Simulation summary

1. PbGaTi6 (P-6m2): DFT (r2SCAN) average DOS within approximately ±0.4 eV of the Fermi level 1.054 states/eV per atom